Calculated properties

| crystal | system | method | remark | intrinsic-atomic-orbital (IAO) charge of Si (ground state) [e] |
|---|---|---|---|---|
| SiO2 film on the Si(001) substrate in model 2 | Si atom (bonded to 1 H at 1.71 Å and 4 Si at 2.33 to 2.51 Å; bonded to the added H; 8.1 Å into the Si from the interface) at interstitial H (charge -1; 9.1 Å into the Si from the interface) in a stack | HSE06 | one small model of the interface | 0.07 |